When Mg2Pt2Sn (Immm, orthorhombic) is calculated with r²SCAN, the spectral width of the hyperbolic regime is 0.00 eV and the average interband contribution to Im(ε) in the 800–2500 nm range is 14.

When Y6ZnS4 (Cmcm, orthorhombic) is calculated with r²SCAN, the spectral width of the hyperbolic regime is 0.00 eV and the average interband contribution to Im(ε) in the 800–2500 nm range is 30.

When Y2Pd3PtSi4 (P-4m2, tetragonal) is calculated with r²SCAN, the spectral width of the hyperbolic regime is 0.00 eV and the average interband contribution to Im(ε) in the 800–2500 nm range is 26.

We ran r²SCAN on ZrZnAl4 (Cmmm) and found that its spectral width of the hyperbolic regime is 0.00 eV and its average interband contribution to Im(ε) in the 800–2500 nm range is 43.

When Sr2MgReO6 (C2/m, monoclinic) is calculated with r²SCAN, the spectral width of the hyperbolic regime is 0.01 eV and the average interband contribution to Im(ε) in the 800–2500 nm range is 0.44.

When CsCuPaS4 (P21/m, monoclinic) is calculated with r²SCAN+rVV10, the spectral width of the hyperbolic regime is 0.63 eV and the average interband contribution to Im(ε) in the 800–2500 nm range is 1.8.

When Y2AuIn8 (P4/mmm, tetragonal) is calculated with r²SCAN, the spectral width of the hyperbolic regime is 0.00 eV and the average interband contribution to Im(ε) in the 800–2500 nm range is 52.

We ran r²SCAN on AgAl (R-3m) and found that its spectral width of the hyperbolic regime is 0.00 eV and its average interband contribution to Im(ε) in the 800–2500 nm range is 57.